DFT results

According to ωB97M(2)//PBE0-D3(BJ), the gas-phase reaction WBr6 + H2O → WBr5(OH) + HBr (remark: not checked against measurements) has a reaction enthalpy at 298 K of -4.3 kJ mol⁻¹.

According to ωB97M(2)//PBE0-D3(BJ), the gas-phase reaction Ta(NEt)(OtBu)3 → Ta(NEt)(OH)(OtBu)2 + Me2C=CH2 (remark: not checked against measurements) has a reaction enthalpy at 298 K of 82.3 kJ mol⁻¹.

At the ωB97M-V//ωB97X-D3(BJ) level, the gas-phase insertion Ti(N(CH3)2)2Cl2 + SiH2 → Ti(N(CH3)2)2(SiH2Cl)Cl (remark: this method missed its lab check on transition metals' reaction enthalpies) shows an enthalpy of reaction at 298 K of -147.1 kJ mol⁻¹, a ΔGr at 1 bar and 100 °C of -87.5 kJ mol⁻¹, a ΔGr at 1 bar and 200 °C of -70.6 kJ mol⁻¹, a ΔGr at 1 bar and 300 °C of -53.8 kJ mol⁻¹ and a ΔGr at 1 bar and 400 °C of -37.0 kJ mol⁻¹.

At the PBE0-D3(BJ) level, the gas-phase reaction Ta(NtBu)(NEtMe)3 → Ta(NtBu)H(NEtMe)2 + MeN=CHMe (remark: not checked against measurements) shows a reaction enthalpy at 298 K of 171.6 kJ mol⁻¹ and an entropy of reaction, ΔS_rxn (T = 298 K, P = 1 bar) of 193 J/(mol K).

According to ωB97M-V//PBE0-D3(BJ), the gas-phase reaction Hf(OMe)4 + H2S → Hf(OMe)3(SH) + MeOH (remark: not checked against measurements) has a reaction enthalpy at 298 K of 34.1 kJ mol⁻¹, a ΔG (298 K, 1 bar) of 26 kJ mol⁻¹, a ΔG (500 K, 1 bar) of 19 kJ mol⁻¹ and a ΔG (700 K, 1 bar) of 11 kJ mol⁻¹.

According to CCSD(T)//PBE0-D3(BJ), the gas-phase reaction GaH2(NEtMe) → GaH3 + MeN=CHMe (remark: not checked against measurements) has a reaction enthalpy at 298 K of 130.8 kJ mol⁻¹.

According to optB88-vdW//PBE0-D3(BJ), the gas-phase reaction Al(CH3CH(CH2)CH3)I2 → Al(CH3CHCH2)I2 + CH3 (remark: not checked against measurements) has a reaction enthalpy at 298 K of 304.9 kJ mol⁻¹.

According to RPBE//PBE0-D3(BJ), the gas-phase reaction TaF3 → TaF2 + F (remark: a ground state's spin is unsure) has a reaction enthalpy at 298 K of 615.1 kJ mol⁻¹.

According to CCSD(T)//PBE0-D3(BJ), the gas-phase reaction WF6 + SiH4 → WHF5 + SiH3F (remark: not checked against measurements) has a reaction enthalpy at 298 K of 48.0 kJ mol⁻¹.

At the CCSD(T)//ωB97X-D3(BJ) level, the gas-phase ligand exchange Al(CH3)2Cl + Al(C2H5)3 → Al(C2H5)(CH3)2 + Al(C2H5)2Cl (remark: not checked against measurements) shows an enthalpy of reaction at 298 K of -1.0 kJ mol⁻¹.

At the optB88-vdW//PBE0-D3(BJ) level, the gas-phase reaction PtF4 → PtF3 + F (remark: not checked against measurements; spin-orbit coupling is treated only roughly) shows a reaction enthalpy at 298 K of 349.9 kJ mol⁻¹.

According to PW6B95-D3(BJ)//ωB97X-D3(BJ), the gas-phase formation of GaClF2 and BCl2F from GaF3 and BCl3 via ligand exchange (remark: not checked against measurements) has an enthalpy of reaction at 298 K of -96.0 kJ mol⁻¹.

According to optB88-vdW//PBE0-D3(BJ), the gas-phase reaction SiH2F2 → SiHF2 + H (remark: not checked against measurements) has a reaction enthalpy at 298 K of 386.8 kJ mol⁻¹.

At the PBE0-D3(BJ)//ωB97X-D3(BJ) level, the gas-phase oxygen transfer Rh(acac)(CO) + N2O → RhO(acac)(CO) + N2 (acac: acetylacetonate) (remark: the same calculation in ωB97M-V missed its lab check on transition metals' reaction enthalpies) shows an enthalpy of reaction at 298 K of -120.1 kJ mol⁻¹.

At the ωB97M-V//ωB97X-D3(BJ) level, the gas-phase silylation SiHCl3 + Si2H6 → SiH3SiHCl2 + SiH3Cl (remark: not checked against measurements) shows an enthalpy of reaction at 298 K of 8.2 kJ mol⁻¹, a ΔGr at 1 bar and 100 °C of 2.5 kJ mol⁻¹, a ΔGr at 1 bar and 200 °C of 1.4 kJ mol⁻¹, a ΔGr at 1 bar and 300 °C of 0.4 kJ mol⁻¹ and a ΔGr at 1 bar and 400 °C of -0.6 kJ mol⁻¹.

At the r²SCAN-D4//PBE0-D3(BJ) level, the gas-phase reaction InH2(OEt) → InH2(OH) + C2H4 (remark: not checked against measurements) shows a reaction enthalpy at 298 K of 59.0 kJ mol⁻¹.